compound, case, theory, shortest bond length Hf-O [Å], longest bond length Hf-O [Å], bond length Hf-N (to the adsorbate) [Å]
(1̄11)-oriented monoclinic HfO₂ after surface hydroxylation (2.3 × 10¹⁴ terminal and 2.3 × 10¹⁴ bridging OH groups/cm²), "surface Hf atom (bonded to 6 O, and to N of the adsorbate; 1.6 Å below the adsorbate-free surface's top heavy atom) beside intact adsorbed imidazole, coverage 0.76 per nm²", r2SCAN+rVV10, 2.05, 2.24, 2.33